Simulation summary

1. the Al-terminated θ-CuAl2(110) / 4 atomic planes of hcp Ti(0001) / Al-terminated θ-CuAl2(110) junction, listed from the bottom up, matched at 1:3:1 surface cells, strained by up to 3.7%, close-packed rows parallel: r2SCAN (remark: this method missed its lab check; an idealized interface) work of adhesion (between the Ti and the upper CuAl2) 3.50 J/m²
2. Ru(0001) (clean surface), reaction [C6H17N2Si]* + Ta(NMe2)5 → NMe2* + [C6H17N2Si]Ta(NMe2)4* (Ta(NMe2)5 = pentakis(dimethylamido)tantalum) at a full inhibitor layer of bis(dimethylamino)dimethylsilane (bound by SiMe2(NMe2)2 → SiC6H17N2* + ½ H2; 1.9 per nm²), in-plane cell area 1.57 nm², pressure of the gas 10 Pa: transition-state theory on optB88-vdW//r2SCAN+rVV10 (remark: not checked against measurements; from a constrained structure, not a true saddle; the final products' energy is unknown; with estimated vibrations) log10 of the net rate per site in s⁻¹, ignoring competing reactions (150 °C) -35.7, log10 of the net rate per site in s⁻¹, ignoring competing reactions (250 °C) -30.2, log10 of the net rate per site in s⁻¹, ignoring competing reactions (350 °C) -26.4